DFT results

Q: What does ωB97M-V//ωB97X-D3(BJ) give for an intermediate in the gas-phase ligand-exchange reaction WOF4 + Ga(CH3)3 → WO(CH3)F3 + Ga(CH3)2F (spin singlet, new bonds made and old ones not yet broken, off-path) (remark: not checked against measurements)?
A: The H_rel (298 K, separated reactants as zero) is -36.0 kJ/mol.

Task: estimate the r2SCAN-D4//ωB97X-D3(BJ) result for the reactant complex of the gas-phase oxidative addition RhCl(PF3) + HBr → RhHBrCl(PF3) (triplet) (remark: not checked against measurements).
Answer: H_rel (298 K, separated reactants as zero) -57.0 kJ/mol

Q: What does ωB97M-V//ωB97X-D3(BJ) give for the reactant-side complex (gas-phase ligand exchange, Nb(CH3)F4 + Al(CH3)3 → Nb(CH3)2F3 + Al(CH3)2F) (spin singlet) (remark: not checked against measurements)?
A: The H_rel (298 K, separated reactants as zero) is -45.0 kJ/mol.

Q: What does PBE0-D3(BJ)//ωB97X-D3(BJ) give for the product complex of the gas-phase protolysis Rh(CH2CHCHCH2)Cp + CH3SH → Rh(CH2CHCHCH2)(CH3S) + CpH (spin singlet) (remark: not checked against measurements)?
A: The H_rel (298 K, separated reactants as zero) is 19.7 kJ/mol.

Q: What does r2SCAN-D4//ωB97X-D3(BJ) give for the reactant-side complex (gas-phase ligand exchange, WHF5 + AlH3 → WH2F4 + AlH2F) (spin singlet) (remark: not checked against measurements)?
A: The H_rel (298 K, separated reactants as zero) is -110.1 kJ/mol.

Task: estimate the r2SCAN-D4//ωB97X-D3(BJ) result for the encounter complex in the gas-phase protolytic reaction of Ta(CH3)2(OH)Cl2 with H2O yielding Ta(CH3)(OH)2Cl2 and CH4 (spin singlet) (remark: not checked against measurements).
Answer: H_rel (298 K, separated reactants as zero) -25.4 kJ/mol

Task: estimate the ωB97M-V//ωB97X-D3(BJ) result for an intermediate in the gas-phase ligand-exchange reaction HfCl4 + Ga(CH3)3 → Hf(CH3)Cl3 + Ga(CH3)2Cl (spin singlet, new bonds made and old ones not yet broken, off-path) (remark: not checked against measurements).
Answer: H_rel (298 K, separated reactants as zero) -39.3 kJ/mol

Q: What does PBE0-D3(BJ)//ωB97X-D3(BJ) give for the encounter complex in the gas-phase protolytic reaction of Ga(C2H5)2(OH) with H2O yielding Ga(C2H5)(OH)2 and C2H6 (spin singlet) (remark: not checked against measurements)?
A: The H_rel (298 K, separated reactants as zero) is -50.5 kJ/mol.